| Crystal | Space group | Case | Method | Lowest zone-center optical phonon frequency (negative if imaginary) [1/cm] |
|---|---|---|---|---|
| rutile SnO2 | P42/mnm | - | MACE-MPA-0 (machine-learned potential) | 112.3 |
| Cu2Ni | I4/mmm | constrained to the NiAu2 lattice | BEEF-vdW | 67.64 |